formula	symmetry	case	method	remark	quadrupole coupling eQVzz/h of ⁴⁵Sc [MHz]
aluminium nitride	-	B–Sc complex (B_Al–Sc_Al), charge +1, spin 1/2, about Cs symmetry, nucleus: Sc with 4 N at 2.03 to 2.12 Å, part of the defect, 3.01 Å from the atom with the most spin	r²SCAN on HSE06 geometries	not checked against measurements	-11.6
monoclinic zirconium(IV) oxide	P21/c	Sc–Sc complex (Sc_Zr–Sc_Zr), charge -1, spin 1/2, about C1 symmetry, nucleus: Sc with 7 O at 2.06 to 2.35 Å, part of the defect, 2.19 Å from the atom with the most spin	r²SCAN on HSE06 geometries	not checked against measurements; this charge is never the stable one	-11.6